According to r2SCAN+rVV10, ferroelectric NbLiO3 in No. 161 has a C33 of 247 GPa, a C44 of 63.9 GPa and a C66 of 74.6 GPa. In experiments on it, the C33 is 245 GPa (trigonal, single crystal, 298 K), the C44 is 60 GPa (trigonal, 298 K) and the C66 is 75 GPa (single crystal).